Simulation summary

| formula | symmetry | case | functional | result |
|---|---|---|---|---|
| K4CdAsP | R3m | - | PET-OMat-S (machine-learned potential) | mean atomic volume 38.2 Å³ per atom |
| PdAl2 | - | (111) film, about 14 Å thick, with Ge for the outermost Al | PBE | work function Φ 4.67 eV |
| SrSnP (100) surface | P4/nmm | film thickness 10.8 Å | LDA | work function Φ 3.38 eV |
| Bi2SbAsSeTe5 | Pm | sheet, 1 layer | LDA | E_vac − E_CBM 4.77 eV |